DFT results

Task: estimate the rev-vdW-DF2 result for AlCl2* → AlCl* + Cl* on W(110) (remark: this method puts whole depositions too far uphill; a pose with a barely broken bond is lower).
Answer: energy of reaction with all species adsorbed separately -0.63 eV